Computed values

crystal	system	theory	remark	result
low-density amorphous InGaZnO₄ (4.75 g/cm³)	O atom (bonded to 2 In and 1 Ga; 3.85 Å from the defect) at an O vacancy (charge +2; the missing O was bonded to 2 In and 1 Zn; nearest metals In at 2.5 Å, Zn at 2.6 Å, In at 2.7 Å, Ga at 3.3 Å and Ga at 3.6 Å)	LAK on r2SCAN geometries	such values missed their lab check; a learned potential made the glass; the structure isn't a minimum in HSE06; includes a lasting rearrangement of the glass	quadrupole coupling C_Q of ¹⁷O 3.89 MHz
amorphous InGaZnO_x (In/Ga/Zn molar ratio 10/1/1)	O atom (bonded to 4 In; 2.72 Å from the defect) at an O vacancy holding one H (charge +1; as H on metal; the missing O was bonded to 3 In; nearest metals In at 2.1 Å, In at 2.3 Å, In at 2.4 Å, In at 2.9 Å and Zn at 3.2 Å)	DFT-r2SCAN	such values missed their lab check; a learned potential made the glass	quadrupole coupling C_Q of ¹⁷O 4.42 MHz; field-gradient asymmetry η 0.36
amorphous InGaZnO_x (In/Ga/Zn molar ratio 2/1/2)	O atom (bonded to 2 Ga and 1 Zn; 2.41 Å from the defect) at interstitial H (charge -1; as H on metal; nearest metals Zn at 1.6 Å, Zn at 1.7 Å, Ga at 2.8 Å, Zn at 3.3 Å and Ga at 3.3 Å)	LAK on r2SCAN geometries	such values missed their lab check; a learned potential made the glass; usually not the lowest form at this charge; the sign means little, as η is near 1	quadrupole coupling C_Q of ¹⁷O -4.45 MHz
amorphous InGaZnO_x (In/Ga/Zn molar ratio 2/1/1)	O atom (bonded to 2 In, 1 Ga and 1 Zn; 3.43 Å from the defect) at an O vacancy holding one H (charge +1; as H on metal; the missing O was bonded to 1 In, 1 Ga and 1 Zn; nearest metals Ga at 1.7 Å, Zn at 2.1 Å, In at 2.1 Å, In at 3.6 Å and In at 3.8 Å)	HSE06 on r2SCAN geometries	such values missed their lab check; a learned potential made the glass	quadrupole coupling C_Q of ¹⁷O 1.70 MHz